Simulation summary

Compound & Symmetry & Method & Result \\
\hline
LiNiRhSb & No. 129 & r2SCAN meta-GGA & transport spin polarization (negative if minority spins dominate) 0.00 %; smallest principal plasma frequency 3.00 eV; highest Drude plasma frequency along any direction 4.76 eV; product of bulk resistivity and electron mean free path 13.2 10⁻¹⁶ Ω m²; ρλ figure of merit along the optimum axis 11.6 10⁻¹⁶ Ω m²; ρ$_{0λ}$ along the worst transport axis 18.1 10⁻¹⁶ Ω m² \\
cubic SrVO$_{3}$ & - & r2SCAN meta-GGA & transport spin polarization (negative if minority spins dominate) 100 %; smallest principal plasma frequency 3.27 eV; highest Drude plasma frequency along any direction 3.27 eV; product of bulk resistivity and electron mean free path 19.0 10⁻¹⁶ Ω m²; ρλ figure of merit along the optimum axis 19.0 10⁻¹⁶ Ω m²; ρ$_{0λ}$ along the worst transport axis 19.0 10⁻¹⁶ Ω m² \\
NiTe2 & Pnma & r2SCAN meta-GGA & transport spin polarization (negative if minority spins dominate) 0.00 %; smallest principal plasma frequency 3.68 eV; highest Drude plasma frequency along any direction 4.07 eV; product of bulk resistivity and electron mean free path 18.0 10⁻¹⁶ Ω m²; ρλ figure of merit along the optimum axis 16.3 10⁻¹⁶ Ω m²; ρ$_{0λ}$ along the worst transport axis 19.4 10⁻¹⁶ Ω m² \\
GaSn2Si2 & I-4 & r2SCAN+rVV10 & transport spin polarization (negative if minority spins dominate) 0.00 %; √⟨v_F²⟩ 6.41 10⁵ m/s; smallest principal plasma frequency 4.00 eV; product of bulk resistivity and electron mean free path 20.9 10⁻¹⁶ Ω m²; ρλ figure of merit along the optimum axis 18.7 10⁻¹⁶ Ω m²; ρ$_{0λ}$ along the worst transport axis 22.2 10⁻¹⁶ Ω m² \\
Sn$_{4}$Sb & No. 166 & r2SCAN meta-GGA & transport spin polarization (negative if minority spins dominate) 0.00 %; smallest principal plasma frequency 6.22 eV; highest Drude plasma frequency along any direction 7.24 eV; product of bulk resistivity and electron mean free path 12.2 10⁻¹⁶ Ω m²; ρλ figure of merit along the optimum axis 11.2 10⁻¹⁶ Ω m²; ρ$_{0λ}$ along the worst transport axis 15.0 10⁻¹⁶ Ω m² \\
SbTe$_{2}$ & No. 164 & r2SCAN meta-GGA & transport spin polarization (negative if minority spins dominate) 0.00 %; smallest principal plasma frequency 6.92 eV; highest Drude plasma frequency along any direction 8.09 eV; product of bulk resistivity and electron mean free path 10.2 10⁻¹⁶ Ω m²; ρλ figure of merit along the optimum axis 8.7 10⁻¹⁶ Ω m²; ρ$_{0λ}$ along the worst transport axis 11.1 10⁻¹⁶ Ω m² \\
LiY4Mg3 & Pmmm & r2SCAN+rVV10 & transport spin polarization (negative if minority spins dominate) 0.00 %; √⟨v_F²⟩ 2.78 10⁵ m/s; smallest principal plasma frequency 2.87 eV; product of bulk resistivity and electron mean free path 15.8 10⁻¹⁶ Ω m²; ρλ figure of merit along the optimum axis 15.1 10⁻¹⁶ Ω m²; ρ$_{0λ}$ along the worst transport axis 17.2 10⁻¹⁶ Ω m² \\
GaGe$_{2}$ & No. 141 & r2SCAN meta-GGA & transport spin polarization (negative if minority spins dominate) 0.00 %; smallest principal plasma frequency 3.59 eV; highest Drude plasma frequency along any direction 5.12 eV; product of bulk resistivity and electron mean free path 19.1 10⁻¹⁶ Ω m²; ρλ figure of merit along the optimum axis 15.5 10⁻¹⁶ Ω m²; ρ$_{0λ}$ along the worst transport axis 35.6 10⁻¹⁶ Ω m² \\
LiAg2Ge & Fm-3m & r2SCAN meta-GGA & transport spin polarization (negative if minority spins dominate) 0.00 %; smallest principal plasma frequency 6.81 eV; highest Drude plasma frequency along any direction 6.81 eV; product of bulk resistivity and electron mean free path 11.8 10⁻¹⁶ Ω m²; ρλ figure of merit along the optimum axis 11.8 10⁻¹⁶ Ω m²; ρ$_{0λ}$ along the worst transport axis 11.8 10⁻¹⁶ Ω m² \\
ThOs$_{2}$ & No. 194 & r2SCAN meta-GGA & transport spin polarization (negative if minority spins dominate) 0.00 %; smallest principal plasma frequency 1.69 eV; highest Drude plasma frequency along any direction 1.92 eV; product of bulk resistivity and electron mean free path 32.8 10⁻¹⁶ Ω m²; ρλ figure of merit along the optimum axis 28.3 10⁻¹⁶ Ω m²; ρ$_{0λ}$ along the worst transport axis 35.5 10⁻¹⁶ Ω m² \\
PaRuGe & No. 62 & r2SCAN meta-GGA & transport spin polarization (negative if minority spins dominate) 0.00 %; smallest principal plasma frequency 1.63 eV; highest Drude plasma frequency along any direction 1.77 eV; product of bulk resistivity and electron mean free path 34.9 10⁻¹⁶ Ω m²; ρλ figure of merit along the optimum axis 32.9 10⁻¹⁶ Ω m²; ρ$_{0λ}$ along the worst transport axis 37.5 10⁻¹⁶ Ω m² \\
TiTaN$_{2}$ & No. 194 & r2SCAN meta-GGA & transport spin polarization (negative if minority spins dominate) 11 %; smallest principal plasma frequency 3.95 eV; highest Drude plasma frequency along any direction 4.89 eV; product of bulk resistivity and electron mean free path 10.8 10⁻¹⁶ Ω m²; ρλ figure of merit along the optimum axis 8.2 10⁻¹⁶ Ω m²; ρ$_{0λ}$ along the worst transport axis 12.9 10⁻¹⁶ Ω m² \\
TaC (tantalum carbide) & No. 194 & r2SCAN meta-GGA & transport spin polarization (negative if minority spins dominate) 0.00 %; smallest principal plasma frequency 3.02 eV; highest Drude plasma frequency along any direction 3.12 eV; product of bulk resistivity and electron mean free path 26.6 10⁻¹⁶ Ω m²; ρλ figure of merit along the optimum axis 25.6 10⁻¹⁶ Ω m²; ρ$_{0λ}$ along the worst transport axis 27.1 10⁻¹⁶ Ω m² \\
Y$_{2}$ThRu$_{6}$ & No. 166 & r2SCAN meta-GGA & transport spin polarization (negative if minority spins dominate) 9 %; smallest principal plasma frequency 1.80 eV; highest Drude plasma frequency along any direction 2.87 eV; product of bulk resistivity and electron mean free path 20.2 10⁻¹⁶ Ω m²; ρλ figure of merit along the optimum axis 16.8 10⁻¹⁶ Ω m²; ρ$_{0λ}$ along the worst transport axis 33.7 10⁻¹⁶ Ω m² \\
Hf2Te3 & R-3 & r2SCAN+rVV10 & transport spin polarization (negative if minority spins dominate) 0.00 %; √⟨v_F²⟩ 4.59 10⁵ m/s; smallest principal plasma frequency 0.78 eV; product of bulk resistivity and electron mean free path 32.0 10⁻¹⁶ Ω m²; ρλ figure of merit along the optimum axis 22.1 10⁻¹⁶ Ω m²; ρ$_{0λ}$ along the worst transport axis 300.9 10⁻¹⁶ Ω m² \\
Cs$_{4}$Pd & No. 139 & r2SCAN+rVV10 & transport spin polarization (negative if minority spins dominate) 0.00 %; √⟨v_F²⟩ 3.04 10⁵ m/s; smallest principal plasma frequency 1.43 eV; product of bulk resistivity and electron mean free path 66.3 10⁻¹⁶ Ω m²; ρλ figure of merit along the optimum axis 51.8 10⁻¹⁶ Ω m²; ρ$_{0λ}$ along the worst transport axis 77.0 10⁻¹⁶ Ω m² \\
CuTe$_{3}$ & No. 229 & r2SCAN+rVV10 & transport spin polarization (negative if minority spins dominate) 0.00 %; √⟨v_F²⟩ 8.87 10⁵ m/s; smallest principal plasma frequency 6.81 eV; product of bulk resistivity and electron mean free path 11.5 10⁻¹⁶ Ω m²; ρλ figure of merit along the optimum axis 11.5 10⁻¹⁶ Ω m²; ρ$_{0λ}$ along the worst transport axis 11.5 10⁻¹⁶ Ω m² \\
Sc3TeSe & P21/m & r2SCAN meta-GGA & transport spin polarization (negative if minority spins dominate) 0.00 %; smallest principal plasma frequency 1.60 eV; highest Drude plasma frequency along any direction 2.32 eV; product of bulk resistivity and electron mean free path 36.1 10⁻¹⁶ Ω m²; ρλ figure of merit along the optimum axis 28.2 10⁻¹⁶ Ω m²; ρ$_{0λ}$ along the worst transport axis 56.6 10⁻¹⁶ Ω m² \\
NaY2S3 & P63/mmc & r2SCAN meta-GGA & transport spin polarization (negative if minority spins dominate) 3 %; smallest principal plasma frequency 0.88 eV; highest Drude plasma frequency along any direction 3.10 eV; product of bulk resistivity and electron mean free path 33.9 10⁻¹⁶ Ω m²; ρλ figure of merit along the optimum axis 23.6 10⁻¹⁶ Ω m²; ρ$_{0λ}$ along the worst transport axis 257.7 10⁻¹⁶ Ω m² \\
tetragonal diplatinum silicide & - & r2SCAN meta-GGA & transport spin polarization (negative if minority spins dominate) 0.00 %; smallest principal plasma frequency 6.21 eV; highest Drude plasma frequency along any direction 9.22 eV; product of bulk resistivity and electron mean free path 10.9 10⁻¹⁶ Ω m²; ρλ figure of merit along the optimum axis 6.4 10⁻¹⁶ Ω m²; ρ$_{0λ}$ along the worst transport axis 16.9 10⁻¹⁶ Ω m² \\
BaNi$_{2}$Ge & No. 194 & r2SCAN meta-GGA & transport spin polarization (negative if minority spins dominate) 0.00 %; smallest principal plasma frequency 1.14 eV; highest Drude plasma frequency along any direction 5.94 eV; product of bulk resistivity and electron mean free path 11.7 10⁻¹⁶ Ω m²; ρλ figure of merit along the optimum axis 8.0 10⁻¹⁶ Ω m²; ρ$_{0λ}$ along the worst transport axis 149.8 10⁻¹⁶ Ω m² \\
tetragonal rhenium disilicide & - & r2SCAN meta-GGA & transport spin polarization (negative if minority spins dominate) 0.00 %; smallest principal plasma frequency 5.37 eV; highest Drude plasma frequency along any direction 8.19 eV; product of bulk resistivity and electron mean free path 9.0 10⁻¹⁶ Ω m²; ρλ figure of merit along the optimum axis 6.1 10⁻¹⁶ Ω m²; ρ$_{0λ}$ along the worst transport axis 11.8 10⁻¹⁶ Ω m² \\
Ag$_{2}$HgZn$_{2}$ & No. 127 & r2SCAN+rVV10 & transport spin polarization (negative if minority spins dominate) 0.00 %; √⟨v_F²⟩ 11.50 10⁵ m/s; smallest principal plasma frequency 6.03 eV; product of bulk resistivity and electron mean free path 16.3 10⁻¹⁶ Ω m²; ρλ figure of merit along the optimum axis 15.0 10⁻¹⁶ Ω m²; ρ$_{0λ}$ along the worst transport axis 16.9 10⁻¹⁶ Ω m² \\
Mo$_{2}$C (dimolybdenum carbide) & No. 224 & r2SCAN meta-GGA & transport spin polarization (negative if minority spins dominate) 0.00 %; smallest principal plasma frequency 5.02 eV; highest Drude plasma frequency along any direction 5.02 eV; product of bulk resistivity and electron mean free path 10.1 10⁻¹⁶ Ω m²; ρλ figure of merit along the optimum axis 10.1 10⁻¹⁶ Ω m²; ρ$_{0λ}$ along the worst transport axis 10.1 10⁻¹⁶ Ω m² \\
InNb$_{2}$O$_{4}$F$_{2}$ & No. 141 & r2SCAN meta-GGA & transport spin polarization (negative if minority spins dominate) 100 %; smallest principal plasma frequency 1.40 eV; highest Drude plasma frequency along any direction 2.04 eV; product of bulk resistivity and electron mean free path 48.8 10⁻¹⁶ Ω m²; ρλ figure of merit along the optimum axis 36.1 10⁻¹⁶ Ω m²; ρ$_{0λ}$ along the worst transport axis 59.2 10⁻¹⁶ Ω m² \\
Sb$_{2}$Te$_{2}$I & No. 139 & r2SCAN meta-GGA & transport spin polarization (negative if minority spins dominate) 0.00 %; smallest principal plasma frequency 0.81 eV; highest Drude plasma frequency along any direction 6.81 eV; product of bulk resistivity and electron mean free path 20.3 10⁻¹⁶ Ω m²; ρλ figure of merit along the optimum axis 13.7 10⁻¹⁶ Ω m²; ρ$_{0λ}$ along the worst transport axis 448.5 10⁻¹⁶ Ω m² \\
SnP (tin monophosphide) & No. 107 & r2SCAN meta-GGA & transport spin polarization (negative if minority spins dominate) 0.00 %; smallest principal plasma frequency 2.86 eV; highest Drude plasma frequency along any direction 8.84 eV; product of bulk resistivity and electron mean free path 12.7 10⁻¹⁶ Ω m²; ρλ figure of merit along the optimum axis 9.0 10⁻¹⁶ Ω m²; ρ$_{0λ}$ along the worst transport axis 71.7 10⁻¹⁶ Ω m² \\
CuHg & Pm-3m & r2SCAN+rVV10 & transport spin polarization (negative if minority spins dominate) 0.00 %; √⟨v_F²⟩ 14.59 10⁵ m/s; smallest principal plasma frequency 9.30 eV; product of bulk resistivity and electron mean free path 8.4 10⁻¹⁶ Ω m²; ρλ figure of merit along the optimum axis 8.4 10⁻¹⁶ Ω m²; ρ$_{0λ}$ along the worst transport axis 8.4 10⁻¹⁶ Ω m² \\
YTe$_{2}$S & No. 63 & r2SCAN+rVV10 & transport spin polarization (negative if minority spins dominate) 0.00 %; √⟨v_F²⟩ 17.44 10⁵ m/s; smallest principal plasma frequency 0.31 eV; product of bulk resistivity and electron mean free path 18.8 10⁻¹⁶ Ω m²; ρλ figure of merit along the optimum axis 12.1 10⁻¹⁶ Ω m²; highest Drude plasma frequency along any direction 8.45 eV \\
Ca$_{3}$WN$_{3}$ & No. 63 & r2SCAN meta-GGA & transport spin polarization (negative if minority spins dominate) 34 %; smallest principal plasma frequency 1.21 eV; highest Drude plasma frequency along any direction 2.42 eV; product of bulk resistivity and electron mean free path 42.5 10⁻¹⁶ Ω m²; ρλ figure of merit along the optimum axis 25.7 10⁻¹⁶ Ω m²; ρ$_{0λ}$ along the worst transport axis 66.8 10⁻¹⁶ Ω m² \\
ZnIn & No. 166 & r2SCAN+rVV10 & transport spin polarization (negative if minority spins dominate) 0.00 %; √⟨v_F²⟩ 15.69 10⁵ m/s; smallest principal plasma frequency 8.30 eV; product of bulk resistivity and electron mean free path 8.0 10⁻¹⁶ Ω m²; ρλ figure of merit along the optimum axis 7.1 10⁻¹⁶ Ω m²; ρ$_{0λ}$ along the worst transport axis 11.0 10⁻¹⁶ Ω m² \\
TiMo$_{2}$ & No. 139 & r2SCAN meta-GGA & transport spin polarization (negative if minority spins dominate) 0.00 %; smallest principal plasma frequency 4.25 eV; highest Drude plasma frequency along any direction 6.84 eV; product of bulk resistivity and electron mean free path 7.8 10⁻¹⁶ Ω m²; ρλ figure of merit along the optimum axis 6.2 10⁻¹⁶ Ω m²; ρ$_{0λ}$ along the worst transport axis 15.7 10⁻¹⁶ Ω m² \\